Calculated properties

formula	system	functional	remark	permanent electric dipole moment [D]
gaseous Mo(EtCp)(NO)	name: (ethylcyclopentadienyl)(nitrosyl)molybdenum	ωB97M-V without VV10//ωB97X-D3(BJ)	a ground state's spin is unsure	4.16